DFT results

Crystal; Symmetry; Case; Functional; Remark; CBM depth below vacuum [eV]
CaMn(BO3)2; R-3; (10-14)-oriented surface, outermost layer O, subsurface O and B, from the bulk band edges; r2SCAN+U; -; 4.85
BaNi2S4; P2_1/m; (001)-oriented surface, outermost layer S, subsurface 2 S, from the bulk band edges; DFT-HSE06; -; 4.97
CsRb2SiF7; P4/mbm; (210)-oriented surface, outermost layer Rb, subsurface CsF (out of CsSiF), F, 2 F, Si (out of CsSiF) and 2 F, from the bulk band edges; DFT-HSE06; -; -0.90
Sr3In2P4; Pnnm; (010) surface, ending in Sr over P, from the bulk band edges; DFT-HSE06; -; 1.78
post-perovskite CaPtO3; -; (100)-oriented surface, outermost layer CaPtO3, subsurface CaPtO3, from the bulk band edges; DFT-r2SCAN; -; 3.13
Ca2Zr3O8; C2/m; (100)-oriented surface, outermost layer Ca, subsurface 2 O, from the bulk band edges; DFT-r2SCAN; -; 0.31
barium pyrosulfate (BaS2O7); P-1; (101)-oriented surface, outermost layer O, subsurface O, from the bulk band edges; DFT-HSE06; -; 2.00
Mg2ZnTe3; Cc; (33-1)-oriented surface, outermost layer Mg2ZnTe3, subsurface Mg2ZnTe3, from the bulk band edges; r2SCAN+rVV10; -; 3.25
ordered SrTe0.2Se0.8; I4/m; (110)-oriented surface, outermost layer SrTe, subsurface SrSe, from the bulk band edges; r2SCAN+rVV10; -; 2.81
chalcopyrite zinc silicon arsenide; I-42d; (101)-oriented surface, outermost layer half a layer of As, subsurface Zn, from the bulk band edges; DFT-HSE06; -; 3.24
PbFCl-type NdSeF; -; (111)-oriented surface, outermost layer Nd, subsurface Se, from the bulk band edges; DFT-HSE06; 4f levels left out; 3.00
cesium dodecaborate (Cs2B12H12); Fm-3; (331)-oriented surface, outermost layer H, subsurface half a layer of H, BH (out of B2H), H (out of BH), B (out of BH), B (out of B2H), B, CsH, half a layer of H, B, B, H and B, from the bulk band edges; DFT-HSE06; -; 1.29